Relaxed structures from a DFT study of these cases:
- an O vacancy with added NH near the interface of amorphous HfO2 on amorphous InGa3Zn2O8
- an O vacancy near the interface of amorphous HfO2 on amorphous InGa3Zn2O8

They can include metastable forms and reference structures, such as a clean host or a free molecule. Learned potentials proposed many of the starting structures, and made any amorphous part.

A periodic cell (Ga30HHf40In10NO159Zn20, charge +4), relaxed in r2SCAN:
261
Lattice="11 0 0 0 11 0 0 0 25.96" pbc="T T T"
Ga 0.853 4.931 0.198
O 0.61 1.45 0.46
Ga 1.832 9.411 0.557
O 4.381 10.97 0.638
O 4.521 5.751 0.756
O 0.59 8.073 0.773
O 10.269 5.883 0.947
O 3.457 8.483 0.924
Zn 4.827 1.878 0.97
In 9.663 2.454 1.027
O 7.709 9.976 1.34
O 1.839 5.638 1.656
Zn 7.278 0.852 1.762
O 7.215 5.885 1.752
Zn 7.15 7.997 1.794
In 9.796 9.874 1.866
O 1.014 10.41 1.921
O 3.212 1.999 2.122
O 6.245 2.654 2.116
Zn 5.715 4.602 2.121
Ga 4.568 9.798 2.105
Ga 1.417 1.358 2.18
Zn 2.721 3.893 2.33
Ga 0.468 6.865 2.267
O 9.142 7.835 2.353
O 9.365 0.912 2.478
O 0.848 3.194 2.526
O 8.948 3.708 2.542
In 3.453 6.858 2.469
Ga 8.927 5.579 2.564
O 5.331 8.12 2.808
O 5.801 0.083 3.05
O 1.631 7.917 3.248
O 4.112 4.833 3.366
O 3.347 10.174 3.437
Zn 7.597 2.838 3.595
O 10.609 5.828 3.564
Zn 4.04 1.02 3.701
Ga 1.477 9.752 3.712
Ga 0.341 4.18 3.996
O 1.183 0.793 4.068
O 10.337 9.704 4.06
O 8.236 6.058 4.344
In 10.117 0.859 4.539
In 9.198 7.931 4.519
Ga 6.804 10.635 4.513
O 3.654 7.032 4.68
Ga 5.614 7.84 4.656
O 7.238 8.874 4.67
O 8.045 1.027 4.906
O 6.629 3.539 5.05
O 10.388 3.005 5.057
O 1.71 4.925 5.107
Ga 3.572 5.186 5.166
O 3.611 1.955 5.271
Ga 7.277 5.134 5.58
O 1.762 9.57 5.611
O 5.889 6.335 5.658
Ga 2.971 8.252 5.871
O 5.959 0.208 6.056
In 1.95 1.057 6.112
Zn 5.061 2.867 6.066
O 4.75 8.707 6.267
Zn 0.897 6.149 6.404
O 10.283 7.602 6.357
O 10.88 0.287 6.675
Ga 7.491 1.224 6.729
Zn 0.14 9.32 6.732
Ga 10.537 3.401 6.843
O 4.128 4.501 6.798
Ga 4.893 10.296 7.199
O 7.934 5.156 7.339
O 2.229 7.322 7.297
O 1.076 2.542 7.402
O 10.605 5.128 7.372
Zn 6 7.168 7.379
O 9.1 2.349 7.496
O 6.26 2.356 7.519
Ga 9.243 6.516 7.594
O 3.207 10.97 7.551
O 7.776 7.806 7.696
O 8.393 10.82 7.655
Ga 9.9 0.772 8.241
Ga 7.681 9.39 8.572
Ga 4.315 4.607 8.657
O 0.536 9.547 8.747
O 5.886 9.931 8.72
In 7.712 3.513 8.751
O 4.838 6.676 8.784
Zn 1.85 2.763 9.049
Ga 3.053 7.273 8.956
Ga 2.248 10.323 8.997
Zn 5.432 1.563 9.152
O 3.835 2.863 9.249
O 9.868 6.842 9.381
O 5.998 4.462 9.532
O 2.777 5.542 9.572
O 3.354 8.977 9.637
O 7.258 1.69 9.723
O 1.894 0.815 9.986
Ga 10.696 8.453 10.001
O 8.882 9.235 10.039
O 9.918 1.025 10.117
O 9.272 3.78 10.237
In 6.078 6.226 10.541
Ga 4.93 9.651 10.527
O 4.739 0.49 10.591
Ga 9.46 5.558 10.609
O 6.375 8.318 10.701
O 1.211 7.463 10.806
O 1.618 3.426 10.875
Zn 0.466 0.285 11.095
Ga 8.226 1.184 11.089
Ga 1.739 5.435 11.075
In 3.433 2.013 11.213
O 7.923 5.823 11.605
Ga 7.861 9.016 11.554
O 10.941 5.281 11.672
In 10.669 3.068 11.796
O 10.912 9.536 11.788
O 4.642 9.222 12.349
O 7.914 10.705 12.259
O 5.131 5.876 12.43
Ga 0.973 8.162 12.514
O 7.71 2.177 12.606
O 4.271 3.659 12.641
H 7.904 6.956 12.57
Zn 7.596 4.14 12.722
O 2.786 0.886 12.808
O 10.894 1.213 12.781
N 5.461 4.538 12.868
O 2.191 5.835 12.9
O 7.766 7.861 13.06
Zn 5.693 7.833 13.159
Zn 9.973 10.448 13.31
O 10.588 7.353 13.444
Zn 3.502 10.174 13.474
O 1.151 3.419 13.562
O 9.585 4.052 13.579
Hf 0.104 5.405 13.79
Ga 2.83 4.12 13.853
O 2.136 8.586 13.876
Hf 7.243 0.847 14.137
Hf 1.49 1.358 14.26
Hf 3.135 6.973 14.733
Zn 9.138 7.591 14.735
O 8.697 10.589 14.792
O 5.585 1.931 14.86
O 7.276 4.703 14.86
O 3.954 5.157 14.941
O 4.952 7.819 14.925
O 0.275 10.637 14.897
Hf 5.495 3.918 15.095
O 5.924 10.483 15.14
O 8.377 2.054 15.347
O 2.872 2.684 15.316
O 1.492 5.709 15.282
O 2.852 10.868 15.292
O 9.925 5.843 15.491
Hf 8.969 4.011 15.717
O 0.411 1.91 15.919
Hf 9.785 0.767 16.132
O 7.916 7.905 16.137
Hf 1.361 9.464 16.202
Hf 4.566 0.67 16.263
Hf 6.096 8.823 16.399
O 2.589 7.79 16.519
O 10.8 8.065 16.634
O 10.847 4.06 16.957
Hf 0.499 6.131 17.006
Hf 1.74 2.998 17.126
O 5.521 4.1 17.097
O 4.609 9.851 17.41
O 8.27 4.444 17.51
O 10.069 10.376 17.545
O 5.935 1.216 17.642
O 5.394 7.293 17.625
O 3.437 1.879 17.792
Hf 9.003 8.544 17.835
O 1.992 10.2 17.846
O 9.419 1.868 17.876
O 2.04 4.874 17.936
O 7.303 9.709 17.944
Hf 6.699 5.704 18.023
Hf 3.549 8.142 18.432
O 0.983 1.843 18.621
Hf 5.221 2.871 18.815
O 10.633 5.793 18.837
O 8.122 6.935 18.753
Hf 9.978 3.693 18.876
O 1.581 7.596 18.965
Hf 6.493 0.108 19.345
Hf 10.112 0.526 19.273
Hf 2.626 0.564 19.343
O 5.99 4.81 19.558
O 3.741 6.479 19.639
O 10.064 8.448 19.562
O 6.896 2.179 19.802
Hf 1.717 5.691 19.89
O 4.609 0.995 19.95
O 3.356 9.499 19.986
O 8.698 4.571 20.116
O 8.406 10.869 20.134
O 0.778 10.802 20.183
O 0.62 3.985 20.278
O 4.118 3.471 20.422
O 9.822 2.165 20.475
Hf 9.409 6.505 20.465
Hf 0.855 8.799 20.558
O 6.16 9.842 20.956
O 2.313 1.673 21.125
Hf 4.652 5.364 21.238
O 0.358 6.81 21.254
O 8.049 7.714 21.346
Hf 7.582 3.338 21.35
Hf 0.523 2.404 21.569
O 2.582 5.604 21.722
Hf 8.112 9.658 21.848
Hf 4.356 9.095 21.861
O 10.274 9.505 21.938
Hf 4.16 2.072 22.036
O 6.569 4.936 22.039
O 5.264 7.227 21.998
O 2.29 8.458 22.067
O 9.081 5.644 22.387
O 4.172 0.011 22.498
O 6.189 2.191 22.482
O 4.188 4.029 22.911
O 8.668 2.872 22.977
Hf 7.22 6.696 22.961
Hf 1.635 6.795 23.092
O 0.476 3.556 23.161
O 0.404 1.008 23.251
O 7.232 8.726 23.511
O 8.682 10.8 23.492
Hf 10.67 10.207 23.762
Hf 9.612 4.459 23.939
O 3.158 1.775 24.023
O 0.343 8.255 23.952
O 4.27 8.961 24.009
Hf 7.087 2.212 24.406
O 3.119 6.398 24.389
O 0.312 5.844 24.503
O 5.806 5.993 24.493
O 6.069 0.333 24.618
Hf 3.929 10.907 24.553
Hf 1.262 2.231 24.703
O 8.539 6.48 24.678
Hf 4.145 4.519 24.823
O 1.913 10.388 24.974
O 8.043 3.901 25.163
Hf 7.5 10.006 25.173
O 5.415 3.018 25.376
Hf 10.2 7.417 25.399
Hf 4.649 7.505 25.375
O 10.678 3.554 25.543
O 9.606 9.447 25.504
O 2.339 3.867 25.557
Zn 7.212 5.498 25.846
O 8.171 1.242 25.878
O 6.327 8.399 25.952

A periodic cell (Ga30HHf40In10NO159Zn20, charge +6), relaxed in r2SCAN:
261
Lattice="11 0 0 0 11 0 0 0 25.96" pbc="T T T"
Ga 0.887 4.883 0.236
O 0.607 1.387 0.494
Ga 1.851 9.349 0.576
O 4.557 5.704 0.735
O 4.4 10.94 0.664
O 0.641 7.983 0.757
O 3.492 8.445 0.919
Zn 4.848 1.851 0.987
O 10.276 5.828 0.952
In 9.67 2.415 1.053
O 7.697 9.918 1.345
O 1.857 5.598 1.695
O 7.278 5.857 1.699
Zn 7.29 0.807 1.759
Zn 7.19 7.942 1.779
In 9.803 9.856 1.861
O 1.034 10.358 1.931
O 3.237 1.96 2.143
O 6.264 2.63 2.132
Zn 5.772 4.577 2.051
Ga 4.575 9.777 2.123
Ga 1.443 1.33 2.189
Ga 0.477 6.842 2.294
O 9.197 7.813 2.344
Zn 2.767 3.854 2.374
In 3.46 6.822 2.447
O 9.351 0.869 2.487
O 0.88 3.167 2.534
O 8.945 3.656 2.566
Ga 8.962 5.515 2.563
O 5.354 8.088 2.756
O 5.811 0.064 3.044
O 4.206 4.822 3.335
O 1.651 7.896 3.257
O 3.373 10.134 3.484
Zn 7.571 2.822 3.62
O 10.634 5.784 3.581
Zn 4.062 0.998 3.731
Ga 1.478 9.733 3.72
Ga 0.397 4.156 4.01
O 1.201 0.775 4.07
O 10.343 9.698 4.06
O 8.224 6.037 4.304
In 10.122 0.841 4.513
In 9.158 7.936 4.482
Ga 6.803 10.631 4.509
Ga 5.584 7.831 4.583
O 3.673 7.015 4.657
O 7.188 8.863 4.723
O 8.065 0.988 4.931
O 10.4 2.968 5.031
O 1.863 4.798 5.081
Ga 3.728 5.153 5.138
O 6.695 3.476 5.167
O 3.634 1.998 5.268
Ga 7.296 5.13 5.567
O 5.88 6.313 5.59
O 1.713 9.542 5.621
Ga 2.906 8.214 5.811
O 5.916 0.283 5.999
In 1.924 1.163 6.083
Zn 5.069 2.851 6.15
O 4.693 8.729 6.243
O 9.89 7.861 6.427
Zn 1.277 5.751 6.644
O 10.845 0.364 6.683
Ga 7.48 1.224 6.718
Zn 0.058 9.369 6.674
Ga 10.474 3.364 6.808
O 4.188 4.534 6.852
Ga 4.817 10.365 7.106
O 10.595 5.139 7.169
Zn 5.838 7.295 7.214
O 7.943 5.203 7.337
O 2.233 7.287 7.283
O 1.097 2.667 7.353
O 3.16 0.069 7.509
Ga 9.293 6.519 7.536
O 6.292 2.328 7.622
O 9.072 2.365 7.566
O 8.311 10.861 7.774
O 7.484 7.67 8.181
Ga 9.881 0.75 8.279
In 7.684 3.579 8.746
Ga 4.354 4.671 8.745
O 4.803 6.716 8.73
Ga 7.542 9.447 8.719
O 0.525 9.65 8.679
O 5.792 10.188 8.656
Ga 2.219 10.391 8.94
Zn 1.893 2.878 8.991
Ga 3.039 7.338 8.955
Zn 5.388 1.45 9.127
O 3.865 2.913 9.247
O 10.132 6.854 9.184
O 2.717 5.582 9.488
O 3.335 9.048 9.599
O 6.055 4.635 9.747
O 1.783 0.869 9.928
Ga 10.723 8.513 9.889
In 6.533 6.675 9.973
O 8.99 9.329 9.986
O 7 2.072 10.143
O 9.809 1.164 10.171
O 9.114 4.04 10.258
Ga 9.521 5.789 10.556
O 6.448 8.71 10.628
Ga 4.855 9.725 10.6
O 4.687 0.529 10.656
O 1.492 3.492 10.805
O 1.187 7.54 10.768
Ga 1.628 5.526 10.944
Zn 0.427 0.357 11.16
Ga 8.15 1.136 11.183
In 3.242 1.907 11.183
O 8.217 6.836 11.237
Zn 6.191 3.297 11.57
Ga 8.082 8.901 11.557
In 10.507 3.113 11.664
O 10.909 5.324 11.668
O 10.919 9.621 11.856
O 4.327 3.332 12.277
O 5.794 6.143 12.333
O 8.067 10.652 12.312
O 4.523 9.186 12.365
Ga 0.947 8.213 12.5
O 7.491 2.138 12.681
N 6.471 5.145 12.704
O 2.254 5.903 12.734
O 2.599 0.707 12.777
O 10.889 1.38 12.807
H 7.92 7.217 12.929
Ga 3.093 4.277 13.2
Zn 5.737 8.095 13.294
O 7.763 8.109 13.319
O 10.627 7.34 13.435
Zn 10.009 10.604 13.376
O 1.474 3.492 13.609
O 9.723 3.962 13.605
Zn 3.384 10.096 13.551
O 7.03 5.247 13.807
Hf 0.179 5.369 13.75
O 2.119 8.506 13.896
Hf 7.276 0.873 14.251
Hf 1.593 1.487 14.296
O 4.054 5.133 14.571
Hf 3.069 6.998 14.845
Zn 9.243 7.775 14.806
O 8.788 10.693 14.937
O 5.731 1.997 15.043
O 4.925 7.809 15.01
O 0.364 10.852 14.956
O 5.94 10.463 15.125
Hf 8.611 4.153 15.312
O 9.749 5.862 15.251
O 8.445 2.161 15.395
O 1.415 5.776 15.363
O 2.861 10.759 15.395
O 3.227 2.392 15.451
Hf 4.994 3.75 15.629
O 0.584 2.197 16.029
Hf 9.93 0.975 16.191
O 7.874 7.797 16.233
Hf 4.56 0.616 16.303
O 6.798 4.626 16.317
Hf 6.121 8.86 16.419
Hf 1.268 9.54 16.356
O 2.599 7.894 16.576
O 10.715 7.946 16.596
Hf 0.06 5.89 16.902
O 9.788 4.204 17.001
Hf 2.129 2.836 17.252
O 4.216 3.835 17.383
O 10.357 10.367 17.392
O 4.682 9.848 17.472
O 5.969 1.254 17.69
O 5.395 7.353 17.713
Hf 9.072 8.609 17.818
O 3.466 1.478 17.948
O 1.488 4.619 17.904
Hf 6.734 5.932 17.941
O 7.417 9.784 17.928
O 9.479 1.683 18.033
O 2.058 10.078 18.017
Hf 3.489 8.203 18.469
O 1.049 1.893 18.709
O 8.284 6.896 18.735
Hf 5.229 2.792 18.945
Hf 10.325 3.425 18.925
O 10.693 5.892 18.896
O 1.594 7.701 19.175
O 5.959 4.789 19.256
Hf 6.568 0.125 19.413
Hf 10.161 0.249 19.368
Hf 2.733 0.426 19.546
O 3.648 6.337 19.493
O 10.072 8.93 19.516
O 8.763 4.339 19.811
O 6.972 2.177 19.876
Hf 1.653 5.733 19.877
O 4.725 0.988 20.1
O 3.519 9.503 20.072
O 8.403 10.891 20.273
O 0.628 3.99 20.45
O 0.874 10.811 20.372
O 9.961 1.998 20.53
O 4.129 3.436 20.476
Hf 9.407 6.219 20.48
Hf 0.816 8.789 20.726
O 6.224 9.759 20.966
Hf 4.599 5.334 21.15
O 2.424 1.648 21.221
O 0.262 6.795 21.304
Hf 7.753 3.308 21.396
O 8.208 7.57 21.379
Hf 0.607 2.285 21.651
O 2.57 5.631 21.695
O 6.548 4.895 21.819
O 5.278 7.161 21.946
Hf 4.446 9.071 21.925
Hf 8.148 9.553 21.884
O 10.284 9.465 22.029
Hf 4.253 2.061 22.132
O 2.332 8.432 22.114
O 8.992 5.201 22.223
O 6.278 2.213 22.522
O 4.248 10.986 22.558
O 4.208 4.042 22.912
Hf 7.172 6.584 22.897
O 8.748 2.714 23.069
Hf 1.681 6.759 23.14
O 0.537 3.469 23.232
O 0.448 0.937 23.316
O 7.188 8.622 23.473
O 8.68 10.696 23.54
Hf 10.688 10.161 23.852
Hf 9.665 4.349 23.977
O 0.38 8.213 23.992
O 4.305 8.912 24.049
O 3.22 1.751 24.087
Hf 7.143 2.14 24.442
O 3.16 6.352 24.405
O 0.349 5.781 24.512
O 5.851 5.92 24.456
O 8.635 6.359 24.503
Hf 3.946 10.858 24.598
O 6.095 0.275 24.653
Hf 1.307 2.18 24.762
Hf 4.173 4.453 24.839
O 1.929 10.349 25.005
O 8.095 3.833 25.207
Hf 7.501 9.924 25.177
O 5.458 2.978 25.395
Hf 10.22 7.341 25.406
Hf 4.69 7.441 25.391
O 9.614 9.362 25.548
O 10.721 3.501 25.59
O 2.374 3.823 25.605
Zn 7.285 5.476 25.793
O 8.218 1.167 25.907
O 6.405 8.278 25.926

A periodic cell (Ga30HHf40In10NO159Zn20, charge +4), relaxed in r2SCAN:
261
Lattice="11 0 0 0 11 0 0 0 25.96" pbc="T T T"
Ga 0.891 4.894 0.223
O 0.62 1.406 0.495
Ga 1.858 9.355 0.58
O 0.638 7.996 0.743
O 4.414 10.944 0.664
O 4.555 5.705 0.756
O 10.277 5.837 0.941
O 3.496 8.446 0.938
Zn 4.854 1.859 0.988
In 9.675 2.425 1.052
O 7.696 9.925 1.343
O 1.866 5.617 1.678
O 7.266 5.864 1.72
Zn 7.294 0.817 1.756
Zn 7.174 7.957 1.817
In 9.8 9.858 1.863
O 1.028 10.366 1.922
O 3.243 1.979 2.136
O 6.255 2.654 2.143
Zn 5.741 4.594 2.089
Ga 4.592 9.784 2.133
Ga 1.45 1.343 2.19
Ga 0.483 6.847 2.273
O 9.191 7.813 2.346
Zn 2.768 3.874 2.382
O 9.359 0.878 2.479
O 0.888 3.186 2.536
In 3.469 6.837 2.497
O 8.944 3.67 2.562
Ga 8.955 5.532 2.571
O 5.355 8.106 2.815
O 5.822 0.08 3.043
O 1.641 7.908 3.248
O 4.161 4.835 3.392
O 3.368 10.167 3.457
Zn 7.586 2.814 3.623
O 10.632 5.796 3.561
Zn 4.068 1.018 3.737
Ga 1.485 9.745 3.712
Ga 0.395 4.169 4.015
O 10.348 9.708 4.047
O 1.205 0.788 4.056
O 8.248 6.042 4.335
In 10.134 0.851 4.521
In 9.202 7.937 4.495
Ga 6.828 10.647 4.507
O 3.66 7.038 4.687
Ga 5.612 7.865 4.672
O 7.249 8.884 4.675
O 8.077 1.022 4.903
O 10.415 2.975 5.031
O 1.761 4.924 5.121
O 6.722 3.458 5.186
Ga 3.628 5.196 5.209
O 3.611 2.018 5.266
Ga 7.291 5.123 5.572
O 5.883 6.314 5.609
O 1.756 9.59 5.603
Ga 2.973 8.281 5.848
O 5.925 0.329 5.969
In 1.936 1.118 6.099
Zn 5.061 2.852 6.16
O 4.748 8.764 6.218
O 10.286 7.662 6.297
Zn 0.901 6.169 6.386
O 10.841 0.342 6.657
Ga 7.491 1.285 6.702
Zn 0.125 9.372 6.703
Ga 10.504 3.399 6.811
O 4.197 4.525 6.862
Ga 4.881 10.369 7.109
O 10.489 5.157 7.161
O 2.249 7.332 7.268
O 1.058 2.589 7.386
O 7.807 5.296 7.392
Zn 6.125 7.026 7.368
O 3.195 0.033 7.509
O 9.065 2.414 7.537
Ga 9.243 6.611 7.539
O 6.282 2.339 7.639
O 7.779 7.909 7.702
O 8.334 10.927 7.734
Ga 9.888 0.807 8.253
Ga 7.592 9.461 8.643
O 5.868 10.252 8.64
O 0.566 9.649 8.678
In 7.653 3.595 8.773
Ga 4.324 4.585 8.757
O 4.901 6.722 8.771
Ga 3.119 7.313 8.896
Zn 1.868 2.828 9.017
Ga 2.267 10.367 8.96
O 10.185 6.89 9.147
Zn 5.454 1.4 9.179
O 3.837 2.828 9.24
O 2.803 5.594 9.539
O 3.376 9.017 9.599
O 5.974 4.54 9.754
O 1.831 0.848 9.945
Ga 10.732 8.541 9.907
O 8.977 9.342 9.955
O 9.831 1.155 10.149
O 7.029 2.064 10.186
O 9.148 4.04 10.19
Ga 9.509 5.797 10.48
In 6.186 6.477 10.487
O 6.408 8.625 10.52
O 4.722 0.467 10.703
Ga 4.864 9.665 10.655
O 1.465 3.512 10.789
O 1.196 7.535 10.773
Ga 1.611 5.541 10.928
O 8.177 6.86 11.022
Zn 0.453 0.367 11.159
Ga 8.158 1.032 11.164
In 3.297 1.874 11.206
Ga 8.027 8.779 11.489
In 10.479 3.118 11.645
O 10.873 5.346 11.64
Zn 6.301 3.356 11.755
O 10.947 9.613 11.814
O 4.324 3.276 12.347
O 8.079 10.522 12.281
O 4.554 9.094 12.408
O 5.633 5.992 12.491
Ga 0.951 8.201 12.5
O 7.581 2.01 12.689
O 2.219 5.896 12.732
O 2.595 0.649 12.777
O 10.876 1.374 12.783
N 6.797 5.053 12.75
H 7.796 6.984 12.916
Ga 3.09 4.282 13.199
Zn 5.663 7.818 13.308
O 7.705 7.912 13.254
Zn 9.991 10.588 13.335
O 10.608 7.351 13.422
O 1.453 3.489 13.591
O 9.704 3.959 13.576
Zn 3.419 10.053 13.569
Hf 0.148 5.372 13.723
O 2.095 8.499 13.918
O 6.789 4.748 14.169
Hf 7.284 0.849 14.279
Hf 1.599 1.495 14.273
O 3.918 5.109 14.655
Zn 9.147 7.738 14.725
Hf 3.037 6.981 14.872
O 8.809 10.686 14.932
O 0.372 10.862 14.944
O 5.724 1.988 15.031
O 4.887 7.799 15.073
O 5.917 10.471 15.15
O 9.709 5.869 15.235
Hf 8.553 4.174 15.254
O 1.362 5.786 15.349
O 8.438 2.157 15.409
O 3.214 2.329 15.414
O 2.888 10.701 15.409
Hf 5.208 3.857 15.486
O 0.602 2.207 16.02
Hf 9.946 1.002 16.173
O 7.864 7.854 16.214
Hf 4.538 0.682 16.27
Hf 1.265 9.546 16.337
Hf 6.09 8.881 16.431
O 6.88 4.582 16.564
O 2.577 7.888 16.605
O 10.717 7.954 16.607
Hf 0.038 5.897 16.888
O 9.83 4.212 17.002
Hf 2.182 2.902 17.184
O 4.329 3.82 17.274
O 10.346 10.387 17.384
O 4.681 9.873 17.529
O 5.968 1.252 17.687
O 5.392 7.379 17.752
Hf 9.077 8.631 17.782
O 3.471 1.529 17.934
O 1.548 4.682 17.887
O 7.42 9.805 17.937
O 9.49 1.696 18.029
Hf 6.724 5.95 18.031
O 2.041 10.102 18.011
Hf 3.489 8.24 18.465
O 1.091 1.974 18.689
O 8.313 6.925 18.736
Hf 5.221 2.825 18.891
Hf 10.34 3.439 18.894
O 10.708 5.89 18.903
O 1.587 7.72 19.178
Hf 6.529 0.132 19.387
Hf 10.111 0.251 19.364
O 5.921 4.828 19.355
Hf 2.7 0.474 19.508
O 3.647 6.373 19.512
O 10.066 8.962 19.509
O 8.762 4.359 19.808
O 6.953 2.196 19.859
Hf 1.659 5.748 19.857
O 4.699 0.999 20.083
O 3.449 9.531 20.096
O 8.362 10.911 20.286
O 0.84 10.857 20.354
O 9.945 2.012 20.521
O 4.109 3.437 20.452
O 0.625 4.008 20.454
Hf 9.423 6.233 20.474
Hf 0.829 8.825 20.699
O 6.196 9.744 20.955
Hf 4.602 5.33 21.141
O 2.409 1.645 21.231
O 0.266 6.827 21.302
Hf 7.75 3.31 21.371
O 8.197 7.573 21.379
Hf 0.594 2.298 21.63
O 2.566 5.636 21.692
O 6.55 4.886 21.857
Hf 4.426 9.075 21.918
Hf 8.124 9.556 21.87
O 5.274 7.162 21.954
O 10.268 9.484 22.013
Hf 4.251 2.058 22.099
O 2.318 8.448 22.132
O 9.003 5.224 22.227
O 6.275 2.202 22.511
O 4.253 10.988 22.56
O 4.204 4.032 22.904
Hf 7.169 6.585 22.898
O 8.741 2.723 23.056
Hf 1.673 6.768 23.121
O 0.525 3.469 23.227
O 0.436 0.941 23.316
O 7.183 8.625 23.48
O 8.661 10.702 23.534
Hf 10.664 10.167 23.833
Hf 9.659 4.354 23.967
O 0.359 8.221 23.981
O 3.215 1.751 24.083
O 4.307 8.916 24.056
Hf 7.141 2.144 24.428
O 3.153 6.356 24.405
O 0.341 5.789 24.501
O 5.841 5.923 24.469
O 8.62 6.366 24.514
Hf 3.95 10.865 24.597
O 6.098 0.28 24.653
Hf 1.306 2.184 24.75
Hf 4.174 4.457 24.825
O 1.942 10.352 25.01
O 8.083 3.843 25.194
Hf 7.491 9.918 25.177
O 5.456 2.979 25.386
Hf 10.212 7.348 25.397
Hf 4.676 7.443 25.403
O 9.601 9.368 25.542
O 10.718 3.511 25.586
O 2.371 3.833 25.587
Zn 7.274 5.477 25.811
O 8.215 1.185 25.908
O 6.394 8.278 25.946
